Computed values

[PBE] CuZnS2 (space group P3m1), Sb substituting for Cu, under +2% of biaxial strain in the (0001) plane, 1 in 9: density of electronic states g(E) within roughly 0.4 eV on either side of the Fermi level = 0.375 states/eV per atom
[optB86b-vdW] ZrTiN2 (space group R-3m): density of electronic states g(E) within roughly 0.4 eV on either side of the Fermi level = 0.373 states/eV per atom
[PBEsol+D3(BJ)] strontium silver antimonide SrAg₄Sb₂ (space group No. 166): density of electronic states g(E) within roughly 0.4 eV on either side of the Fermi level = 0.173 states/eV per atom
[r2SCAN] ytterbium scandium silicide YbScSi₂ (space group No. 38), biaxially strained by +0.75% in the ordered crystal's own (100) plane: density of electronic states g(E) within roughly 0.4 eV on either side of the Fermi level = 0.518 states/eV per atom
[PBEsol] Nb6AlAs (space group Pm-3), Ge substituting for As, 1 in 4: density of electronic states g(E) within roughly 0.4 eV on either side of the Fermi level = 1.025 states/eV per atom
[LDA] chromium vanadium oxide CrVO₃ (space group No. 161) (remark: not the ground state): density of electronic states g(E) within roughly 0.4 eV on either side of the Fermi level = 0.727 states/eV per atom, spin polarisation in the vicinity of the Fermi level = 68.65 %, maximum site-projected spin moment = 2.452 μ_B
[r2SCAN] GaAlAsBi (space group No. 160), neutral V_Ga defect, periodic cell with 28 atoms: density of electronic states g(E) within roughly 0.4 eV on either side of the Fermi level = 0.256 states/eV per atom
[PBE] TaWS₂Se₂ (space group No. 156), neutral V_Ta defect, periodic cell with 24 atoms: density of electronic states g(E) within roughly 0.4 eV on either side of the Fermi level = 0.245 states/eV per atom
[PBEsol] MoSiC2 (space group P-4m2), neutral Si-on-Mo antisite, 32-atom cell: density of electronic states g(E) within roughly 0.4 eV on either side of the Fermi level = 0.599 states/eV per atom
[PBEsol] Ti3NbSi8 (space group Amm2): density of electronic states g(E) within roughly 0.4 eV on either side of the Fermi level = 0.334 states/eV per atom
[PBEsol] SrAl2Si2 (space group P-3m1): density of electronic states g(E) within roughly 0.4 eV on either side of the Fermi level = 0.158 states/eV per atom
[PBE] intermetallic Nb₂WTaMo (space group No. 38): density of electronic states g(E) within roughly 0.4 eV on either side of the Fermi level = 0.792 states/eV per atom, ΔH_mix relative to Nb₂WMo₂ (Fmm2) and Nb₂WTa₂ (Fmm2) = -61.29 meV/atom
[LDA] NbSbI (space group No. 187), Te_I defect, 25% Te doping: density of electronic states g(E) within roughly 0.4 eV on either side of the Fermi level = 0.602 states/eV per atom
[PBEsol] MoSi₂C₃ (space group No. 156), neutral Cuᵢ defect, periodic cell with 24 atoms: density of electronic states g(E) within roughly 0.4 eV on either side of the Fermi level = 0.312 states/eV per atom
[RPBE] D023 ZrAl3 (space group I4/mmm), Hf substituting for Zr, 25% Hf: density of electronic states g(E) within roughly 0.4 eV on either side of the Fermi level = 0.286 states/eV per atom
[PBEsol] intermetallic Y₃LuHf₈Zr₄ (space group No. 187): density of electronic states g(E) within roughly 0.4 eV on either side of the Fermi level = 0.960 states/eV per atom, ΔH_mix relative to LuHf₂Zr (P6̄m2) and YHf₂Zr (P6̄m2) = 1.408 meV/atom
[r2SCAN+rVV10] titanium molybdenum telluride TiMo₃Te₈ (space group No. 6): density of electronic states g(E) within roughly 0.4 eV on either side of the Fermi level = 0.401 states/eV per atom
[PBE] gamma-TiAl (space group No. 123), neutral Ti_Al defect, periodic cell with 32 atoms: density of electronic states g(E) within roughly 0.4 eV on either side of the Fermi level = 0.946 states/eV per atom
[PBEsol] Au (space group No. 225), neutral Auᵢ defect, periodic cell with 27 atoms: density of electronic states g(E) within roughly 0.4 eV on either side of the Fermi level = 0.296 states/eV per atom
[r2SCAN] MoAlB MAB phase (space group Cmcm), neutral B vacancy, 30-atom cell: density of electronic states g(E) within roughly 0.4 eV on either side of the Fermi level = 0.218 states/eV per atom
[PBEsol] intermetallic LiPt₇ (space group No. 225), Cu_Pt defect (next to 2 Li and 10 Pt), site fraction 1/28: density of electronic states g(E) within roughly 0.4 eV on either side of the Fermi level = 0.948 states/eV per atom
[PBEsol] NbSi5C6 (space group P3m1), P substituting for C (site 4 of 6), 1 in 24: density of electronic states g(E) within roughly 0.4 eV on either side of the Fermi level = 0.219 states/eV per atom
[LDA (VWN)] LaYRh6B2 (space group P4/mmm), Ir substituting for Rh (site 3 of 3), 16.7% Ir (remark: doubtful): density of electronic states g(E) within roughly 0.4 eV on either side of the Fermi level = 0.545 states/eV per atom
[LDA (VWN)] B2 CoAl (remark: doubtful): density of electronic states g(E) within roughly 0.4 eV on either side of the Fermi level = 0.468 states/eV per atom
[r2SCAN] Rb2Zn3GeAs4 (space group C222): density of electronic states g(E) within roughly 0.4 eV on either side of the Fermi level = 0.096 states/eV per atom
[PBEsol] intermetallic LaPtIn (space group No. 189), Pb_In defect, 11.1% Pb doping: density of electronic states g(E) within roughly 0.4 eV on either side of the Fermi level = 0.607 states/eV per atom
[SCAN] thorium iron rhenium boride Th₂FeReB₈ (space group No. 38): density of electronic states g(E) within roughly 0.4 eV on either side of the Fermi level = 0.203 states/eV per atom, spin polarisation in the vicinity of the Fermi level = -18.01 %, maximum site-projected spin moment = 2.451 μ_B
[PBEsol] TaW2Si6 (space group C2/m), V substituting for Ta, 1 in 5: density of electronic states g(E) within roughly 0.4 eV on either side of the Fermi level = 0.236 states/eV per atom
[PBEsol] Sn₂Si₃C₄Ge (space group No. 8), neutral Sn_Si defect (next to 3 C), periodic cell with 30 atoms: density of electronic states g(E) within roughly 0.4 eV on either side of the Fermi level = 0.117 states/eV per atom
[PBEsol] Fe (space group No. 63) (remark: doubtful): density of electronic states g(E) within roughly 0.4 eV on either side of the Fermi level = 1.268 states/eV per atom, ħω_p (directional average) = 7.057 eV, directionally averaged resistivity–mean free path product = 4.081 10⁻¹⁶ Ω m²; vs measured: Fe (Im-3m): plasma energy = 3.94 eV (from infrared Drude fit, optical)
[LDA] Ta₃AlC₂ MAX phase, N_C defect, 25% N doping: density of electronic states g(E) within roughly 0.4 eV on either side of the Fermi level = 0.289 states/eV per atom
[LDA] InBP2 (space group P3m1): density of electronic states g(E) within roughly 0.4 eV on either side of the Fermi level = 0.124 states/eV per atom